DFT-HSE06 gives substitutional bismuth on the arsenic site in tetragonal Be2SnSiAs4 in No. 82 (5% Bi doping) a calculated widest DOS gap near the Fermi level E_F of 1.161 eV and a calculated energy gap between occupied and unoccupied states of 1.161 eV.